DFT results

Within HSE06, cubic scandium chromium nitride Sc$_{3}$CrN (No. 221) (remark: not the ground state) is found to have a calculated band-gap energy of 0.00 eV.
Within SOGGA11, Rb2Ge2PAs (P3m1) is found to have a calculated band-gap energy of 0.61 eV.
Within DD-RSH-CAM, C5H8NO3PS (P21/c) is found to have a calculated band-gap energy of 5.80 eV.
trigonal RbCrSe$_{2}$O$_{8}$ (No. 147) (↑↑↓ spin order) was studied in r2SCAN, where its calculated band-gap energy equals 2.80 eV.
Within r2SCAN, tetragonal SiS2 (I-42d) (at 1.5 GPa) is found to have a calculated band-gap energy of 3.29 eV.
tetragonal Lu$_{5}$Cu$_{4}$Al intermetallic (No. 123) was studied in LDA, where its calculated band-gap energy equals 0.00 eV.
Within HSE06, tetragonal copper tin antimonide Cu$_{3}$Sn$_{2}$Sb (No. 123) is found to have a calculated band-gap energy of 0.00 eV.
Within LDA, tetragonal FePd$_{2}$Cu intermetallic (No. 139) (spin-parallel state) is found to have a calculated band-gap energy of 0.00 eV.
Within HSE06+D3(BJ), triclinic C$_{8}$H$_{6}$N$_{2}$O$_{2}$Te$_{4}$ (No. 2) (under biaxial strain of -1.5% in the (010) plane) is found to have a calculated band-gap energy of 0.00 eV.
Within optB86b-vdW, monoclinic TiSi$_{3}$O$_{8}$ (No. 10) (under biaxial strain of +1% in the (001) plane) is found to have a calculated band-gap energy of 1.17 eV.
Ti3SnSe3Te5 (P3m1) (on the lattice of Ti3VSe3Te5) was studied in HSE06, where its calculated band-gap energy equals 0.00 eV.
Within HSE06+D3(BJ), monoclinic C$_{28}$H$_{16}$N$_{2}$ (No. 15) (+2.4% shear deformation between [010] and [001]) is found to have a calculated band-gap energy of 2.17 eV.